DFT results

| Compound | Space group | Method | Lowest optical phonon at the zone centre (negative if imaginary) [cm⁻¹] |
|---|---|---|---|
| Cd6S3SeTe2 | Pmm2 | Stillinger-Weber (force field) | 42.79 |